{"compound": "Zn2Ag8Sc", "system": "(110)-oriented film, thickness ≈ 8 Å, indices referred to the ordered cell, Cd substituted for the outermost Ag", "method": "DFT (r2SCAN)", "density of electronic states g(E) within roughly 0.2 eV on either side of the Fermi level [states/eV per atom]": 0.420}
{"compound": "NiRu4V3", "space_group": "I4/mmm", "method": "r²SCAN+rVV10", "density of electronic states g(E) within roughly 0.2 eV on either side of the Fermi level [states/eV per atom]": 0.965}
{"compound": "(110) ScCaSe2 surface", "space_group": "P4/mmm", "system": "14.0 Å thin film", "method": "optPBE-vdW", "density of electronic states g(E) within roughly 0.2 eV on either side of the Fermi level [states/eV per atom]": 0.494}
{"compound": "BaO4", "space_group": "C2/c", "method": "r²SCAN+rVV10", "density of electronic states g(E) within roughly 0.2 eV on either side of the Fermi level [states/eV per atom]": 1.103}
{"compound": "(100) Al3PdSr surface", "space_group": "I4mm", "system": "13.0 Å thin film", "method": "optB88-vdW", "remark": "doubtful", "density of electronic states g(E) within roughly 0.2 eV on either side of the Fermi level [states/eV per atom]": 0.511}
{"compound": "PdAg3", "space_group": "P63/mmc", "system": "(0001) surface, 11.6 Å film", "method": "r²SCAN-L", "remark": "doubtful", "density of electronic states g(E) within roughly 0.2 eV on either side of the Fermi level [states/eV per atom]": 0.293}
{"compound": "La2AsSe", "space_group": "P4/mmm", "system": "(110) surface, 6.1 Å film", "method": "DFT (r2SCAN)", "density of electronic states g(E) within roughly 0.2 eV on either side of the Fermi level [states/eV per atom]": 0.492}
{"compound": "(110) In2Ir surface", "space_group": "Fm-3m", "system": "11.2 Å thin film", "method": "DFT (LDA)", "remark": "doubtful", "density of electronic states g(E) within roughly 0.2 eV on either side of the Fermi level [states/eV per atom]": 0.463}